Computed values

DFT-r2SCAN run on amorphous InGaZnO4, O atom (bonded to 1 In and 2 Ga; 2.96 Å from the defect) at interstitial H (charge -1; as a hydroxyl; nearest metals Ga at 2.2 Å, Ga at 2.5 Å, Ga at 2.7 Å, Zn at 2.8 Å and In at 3.0 Å) (remark: not checked against measurements; a learned potential made the glass; metals trap two of the electrons, and in HSE06 such forms are almost never as stable as charge +1; includes a lasting rearrangement of the glass; without the cell's charged background, about 0.2 eV higher per unit of positive charge; with the core hole its sign may differ) finished: initial-state oxygen 1s core-electron binding energy minus its mean value in the film without defects = 0.01 eV, defect-induced initial-state shift in the O 1s binding energy of the same atom = 0.10 eV